| Compound | Space group | Case | Method | Remark | Result |
|---|---|---|---|---|---|
| SiClCH3(ads) → SiCH3(ads) + Cl(ads) on Si-terminated C54-phase TiSi2(111) | - | - | harmonic transition-state theory on optB88-vdW//rev-vdW-DF2 | the same calculation in rev-vdW-DF2 missed its lab check on barriers | log10(k$_{1}$/s⁻¹), forward step, T = 200 °C 8.1; log10(k$_{1}$/s⁻¹), forward step, T = 300 °C 8.9; log10(k$_{1}$/s⁻¹), forward step, T = 400 °C 9.5; log10(k$_{rev}$/s⁻¹) at 300 °C, per site at unit coverages 10.5 |
| the gas-phase silylation SiH2Cl2 + SiHCl3 → SiH2ClSiCl3 + HCl | - | - | PBE0-D3(BJ)//ωB97X-D3(BJ) | not checked against measurements | Δ$_{r}$H(298 K) 86.1 kJ mol⁻¹ |
| osmium | P6$_{3}$/mmc, no. 194 | freestanding 1.9 nm (10$\bar{1}$0) film, 16 atomic layers, both faces Os-terminated and cut 0.79 Å above the next layer, 300 K, current along [0001] | PBEsol on rescaled r2SCAN geometries | not checked against measurements; functionals differ widely on its moments | width-normalised ballistic conductance for a chemical potential shift of -0.2 eV 25.9 G₀/nm; width-normalised ballistic conductance for a chemical potential shift of -0.1 eV 24.3 G₀/nm; width-normalised ballistic conductance for a chemical potential shift of +0.1 eV 25.2 G₀/nm; width-normalised ballistic conductance for a chemical potential shift of +0.2 eV 25.3 G₀/nm |
| a-InGaZnO$_{4}$ cooled at a rate of 3 × 10¹² K/s | - | O atom (bonded to 1 In and 2 Zn; 1.68 Å from the defect) at interstitial H (charge +1; as a hydroxyl; nearest metals Zn at 2.4 Å, Zn at 2.4 Å, In at 2.6 Å, Zn at 2.7 Å and In at 2.9 Å) | DFT-r2SCAN | not checked against measurements; a learned potential made the glass; without the cell's charged background, about 0.2 eV higher per unit of positive charge; with the core hole its sign may differ | O 1s binding energy shift in the initial-state approximation, relative to the O mean in the pristine film 0.06 eV; initial-state O 1s core-level binding energy shift relative to the same atom in the defect-free structure 0.32 eV |
| bare Al(111) | - | O atom (in ClMoO2; bonded to Mo, and to Al of the surface; one of 2 alike) of the adsorbed product of the step MoO2Cl2 → MoO2Cl* + Cl*, coverage 0.91 per nm² | r2SCAN ΔSCF on r2SCAN+rVV10 geometries | its lab check passed, but had no case like this; not fully relaxed in its magnetic state; the product may have lower forms | BE(O 1s) relative to the Fermi edge with single-line experimental calibration 529.73 eV |
| α-quartz silicon(IV) oxide | - | B replacing Si paired with a Cu interstitial defect (B$_{Si}$–Cu$_{i}$), charge +1, C1 symmetry, local vibrational mode: the 2nd highest of 3, mostly of atoms other than the defect's B, in a phonon gap | DFT-r2SCAN | - | fraction of the mode's kinetic energy on one O atom 1.54 Å from the defect B atom 0.23; fraction of the mode's kinetic energy on one O atom 1.59 Å from the defect B atom 0.12; fraction of the mode's kinetic energy on one O atom 1.39 Å from the defect B atom 0.12; fraction of the mode's kinetic energy on a nearby Si atom (largest contribution among 3 such atoms) 0.09; modal KE fraction (nearby Si, 2nd highest value of 3) 0.07; modal KE fraction (nearby Si, 3rd highest value of 3) 0.06 |
| the gas-phase dissociative ionization e⁻ + Mo(iPrCp)H2 → MoH2⁺ (rearranged) + iPrCp + 2 e⁻ | - | - | B2GP-PLYP-D3(BJ)//ωB97X-D3(BJ) | not checked against measurements | thermochemical threshold at 0 K 10.64 eV |
| gaseous Ru(OC6H5)(C2H5)(CO)2 | - | - | ωB97X-D3(BJ) | - | μ 2.91 D |
| two-atom system of uncharged Cr and Ag in free space | - | lowest electronic state found, relative to the separate atoms | scalar-relativistic CCSD(T) | not checked against measurements | potential energy of interaction with the atoms 2.4 Å apart -1.288 eV |
| Br⁻ + MoCl$_{2}$⁺ ion-pair channel of gas-phase MoCl$_{2}$Br under electron impact | - | - | ωB97M-V//ωB97X-D3(BJ) | not checked against measurements | thermochemical threshold at 0 K 8.69 eV |
| clean Cu(111) vs. amorphous TiO$_{2}$ with 4.1 OH/nm² | - | initial uptake of dichlorobis(cyclopentadienyl)hafnium with no inhibitor, precursor at 10 Pa | transition-state theory on optB88-vdW//r2SCAN+rVV10 (no better than guessing on published processes) | r2SCAN+rVV10 missed its lab check on sticking probabilities; first steps on ideal surfaces, not a film's selectivity; one patch of a glass that a learned potential made; the limits are for a further step that takes 1 s or no time; this approach missed its lab check on selectivity; uptake on Cu(111) may be too high; uptake on TiO2 may be too high | lower bound on the orders of magnitude by which uptake is faster on Cu(111) than on TiO$_{2}$ at 150 °C -9.2; lower bound on the orders of magnitude by which uptake is faster on Cu(111) than on TiO$_{2}$ at 250 °C -10.6; lower bound on the orders of magnitude by which uptake is faster on Cu(111) than on TiO$_{2}$ at 350 °C -9.3; maximum log10 ratio of uptake rates, Cu(111) over TiO$_{2}$, at 150 °C (upper bound) -2.0; maximum log10 ratio of uptake rates, Cu(111) over TiO$_{2}$, at 250 °C (upper bound) -2.5; maximum log10 ratio of uptake rates, Cu(111) over TiO$_{2}$, at 350 °C (upper bound) -2.3 |
| elemental silicon | Fd$\bar{3}$m, no. 227 | Bi dopant on the Si lattice site at the positive (interstitial) Frank partial, Burgers vector 1/3⟨111⟩, line along ⟨110⟩, fault plane (111), core structure: 5/7 ring, with every atom fourfold, one defect per 15.4 Å of line | DFT-r2SCAN | this method missed its lab check | binding energy to the dislocation (positive = attractive) at a Fermi level 0.16 eV above the VBM 0.78 eV; binding energy to the dislocation (positive = attractive) at a Fermi level 0.42 eV above the VBM 0.80 eV |
| uncovered (111) face of iridium | - | O atom (bonded to Mo) of intact adsorbed MoO2Cl2, coverage 0.98 per nm² | RPBE ΔSCF on r2SCAN+rVV10 geometries | its lab check passed, but had no case like this; partly dissociated, with a bond stretched by over 18%; at best metastable, as a reacted form is lower | BE(O 1s) relative to the Fermi edge with single-line experimental calibration 529.54 eV |
| H interstitial in amorphous In-Ga-Zn-O (In:Ga:Zn = 3:1:1) | - | 32 sampled sites that can trap electrons, Fermi level at the conduction band minimum | DFT-r2SCAN | a learned potential made the glass | percentage of sites with q = +1 as the lowest-energy charge state 100 % |
| interstitial hydrogen near the SiO$_{2}$/Si(110) heterointerface | - | 0.2 Å into the Si from interface 1, bonded to 1 Si at charge +1, bonded to 1 Si at charge -1 | TASK | one site in one model; its depth differs with its charge; the same calculation in HSE06 missed its lab check | U_eff = E(q+1) + E(q−1) − 2E(q) at q = 0 -0.95 eV |
| gaseous YCl(OiPr) | - | name: chloro(isopropoxo)yttrium | ωB97M-V//ωB97X-D3(BJ) | not checked against measurements | adiabatic electron affinity 1.13 eV |
| Si0.5Ge0.5(100), with OH on each dimer's Si and H on its Ge, on alternate sides of the row, after replacing 1.6 OH per nm² by F | - | 1.23 nm² cell | RPBE//r2SCAN+rVV10 | one random arrangement of the alloy; r2SCAN+rVV10 missed its lab check on level shifts | modification-induced vacuum level shift, measured against the potential deep inside the slab 0.46 eV |
| AlF$_{3}$/α-AlF$_{3}$(01$\bar{1}$2) with one AlF$_{3}$ unit added | - | reaction Al* + 3 F* + HCl(g) → AlF2Cl(g) + HF(g) at the added Al atom (originally bonded to 5 F), 1.92 nm² cell | rev-vdW-DF2//r2SCAN+rVV10 | r2SCAN+rVV10 missed its lab check on which materials etch | overall reaction energy per atom removed 3.09 eV |
| Pca21-phase ZrO$_{2}$ doped with 3.12% Y and 3.12% Sc (cation-site basis) and containing 1.56% compensating O vacancies (O-site basis) | - | stress-free, one quasi-random Zr30YScO63 cell, single domain, axis 1 the long one and 3 along the polarization as counted from fluorite | DFT-r2SCAN | not checked against measurements | e$_{33}$ -1.27 C/m²; e$_{31}$ -1.60 C/m²; e$_{32}$ -1.65 C/m²; e$_{15}$ -0.24 C/m²; e$_{24}$ 0.72 C/m² |
| Se vacancy filled by SH in a freestanding 2H-WSe$_{2}$ monolayer | - | - | rev-vdW-DF2 | a lower bound, as the guest's own compounds aren't counted; not checked against measurements | formation energy when neutral (W-rich, with S from α-S and H from H2 gas) 0.17 eV; formation energy when neutral (Se-rich, with S from α-S and H from H2 gas) 0.91 eV |
| gas-phase reaction ZnEt2(NCMe) → ZnEt2 + MeCN | - | NCMe: acetonitrile | PBE0-D3(BJ) | a ligand is only loosely held | d(Zn-N) to the leaving ligand in the reactant 2.587 Å; cumulative Wiberg-Mayer bond order of the leaving ligand to the remaining fragment 0.04; net Bader charge on the leaving group in the reactant 0.03 e; electronic dissociation energy to unrelaxed fragments 26 kJ mol⁻¹ |
| TiAl3 | I4/mmm | Pd on Ti's site | RPBE on r2SCAN geometries | not checked against measurements | solution energy of Pd relative to bulk Pd and bulk Ti 0.28 eV |
| gold dialuminide | Fm$\bar{3}$m, no. 225 | Au interstitial (Au$_{i}$) | RPBE + transition-state theory with r2SCAN vibrations | the same calculation in r2SCAN missed its lab check on diffusion in compounds | base-10 logarithm of the defect diffusivity in cm²/s at 300 °C -11.2 |
| bare W(110) | - | reaction [CH2O]* + HfCp2Me2 → Me* + [CH2O]Hf(C5H5)2Me* (HfCp2Me2 = bis(cyclopentadienyl)dimethylhafnium) at a full inhibitor layer of trimethoxy(propyl)silane (bound by Si(nPr)(OMe)3 → SiC5H13O2* + CH2O* + ½ H2; 2.0 per nm²), 1.48 nm² cell, gas at 10 Pa | transition-state theory on rev-vdW-DF2//r2SCAN+rVV10 | not checked against measurements; an unconfirmed saddle; the product can fall back, so it assumes a further step that takes 1 s; with estimated vibrations | log10(net TOF / s⁻¹) at 150 °C, without competing reactions -21.6; log10(net TOF / s⁻¹) at 250 °C, without competing reactions -20.6; log10(net TOF / s⁻¹) at 350 °C, without competing reactions -19.9 |
| amorphous SiBCN network in which 8% of the atoms are hydrogen (simulation cell Si$_{28}$B$_{24}$N$_{54}$C$_{8}$H$_{10}$) | - | one CO2 molecule, at one cell's lowest site, centred 2.78 Å from the nearest atom of the undisturbed glass, closest contact O to H 2.21 Å, at rest | r2SCAN+rVV10 | the glass is a bond-switching model; for the intact gas, which may also react with the glass | overall charge on the molecule by Bader partitioning -0.05 e; largest bond distance within the molecule 1.171 Å; maximum host-atom displacement 0.20 Å; distortion energy of the glass matrix 0.02 eV |
| halite-type AlN with ytterbium replacing 33.3% of the host cations | - | stress-free, one quasi-random Al32Yb16N48 cell | r2SCAN+rVV10 | this method missed its lab check | relative energy with respect to the wurtzite phase 260.7 meV per formula unit |
| gas-phase ligand exchange RuCp2 + AlH3 → RuHCp + AlH2Cp | - | - | transition-state theory with Eckart tunneling on ωB97M-V//ωB97X-D3(BJ) | not checked against measurements; in ωB97M-V at 300 °C it's limited by the products' separation, so only an upper bound; one step's saddle wasn't found in DFT | log10 rate constant (cm3 molecule-1 s-1, 100 °C, high-P limit) -44.2; log10 rate constant (cm3 molecule-1 s-1, 200 °C, high-P limit) -36.0; log10 rate constant (cm3 molecule-1 s-1, 300 °C, high-P limit) -30.7; log10 rate constant (cm3 molecule-1 s-1, 400 °C, high-P limit) -26.9 |
| interstitially incorporated Cu in amorphous Al$_{3}$O$_{3}$N | - | mean over cells' lowest sites | DFT-r2SCAN | not checked against measurements; a learned potential made the glass; a charge between them is left out, as it didn't stay on the guest | trap level E$_{t}$ − E$_{v}$ (+/-) 3.05 eV |
| vacancy of O at the head-to-tail 90° domain wall on (011) in polar orthorhombic (Pca21) HfO2 | - | a twin that exchanges b and c, by the operation (a,c,b), charge 0, defect at (0.25, 0.75, 0.75) of the non-polar parent's cell, 3-fold O site, one defect per 74 Å² of wall, wall moving with oxygen staying in its cation tetrahedron | LDA on r2SCAN+rVV10 geometries | not checked against measurements; the wall slides freely from some places | overall activation energy for the domain wall to cross the defect, easier direction 0.350 eV; overall activation energy for the domain wall to cross the defect, harder direction 0.352 eV |
| reaction of H$_{3}$PO$_{4}$ with Ga(OH)$_{2}$(H$_{2}$O)–NHGa(OH)$_{2}$(H$_{2}$O) (model compound for GaN) that cleaves the Ga–N linkage in aqueous solution | - | 3 further explicit waters, etchant at 1 mol/L, a path on which the metal first binds the new group | r2SCAN-D4/SMD//B3LYP-D4 | this method missed its lab check; the metal has fewer neighbors than in many solids, so may react far more easily than its film; the metal may hold too few waters; ωB97M-V's barriers on metals are below measured ones; forms with a further bridge, which can be much lower, were left out | Gibbs free energy barrier at 25 °C (largest rise from the reactants or any preceding minimum) 68.1 kJ mol⁻¹; base-10 logarithm of the per-bond Eyring rate in s⁻¹ at 25 °C and an etchant concentration of 1 mol L⁻¹ 0.9 |
| amorphous indium gallium zinc oxide with an atomic ratio of In:Ga:Zn = 1:1:4 | - | O atom (bonded to 1 Ga and 2 Zn; 3.01 Å from the defect) at an O vacancy (charge +2; the missing O was bonded to 4 Zn; nearest metals Zn at 2.0 Å, Zn at 2.1 Å, Zn at 2.2 Å, Zn at 2.8 Å and Zn at 3.3 Å) | LAK on r2SCAN geometries | such values missed their lab check; a learned potential made the glass | electric quadrupole coupling constant C_Q of the O-17 nucleus 2.84 MHz |
| La-doped ferroelectric orthorhombic ZrO$_{2}$ (Pca2_1, 12.5% of cation sites) with charge-compensating vacancies on 3.12% of the O sites and the dopants successively filling adjacent cation planes perpendicular to the a axis | - | stress-free, Zr28La4O62 cell | DFT-r2SCAN | not checked against measurements; a more distorted form of the stress-free polar phase is lower | Hill-averaged bulk modulus 160 GPa; arithmetic mean of the Voigt and Reuss shear moduli 68 GPa |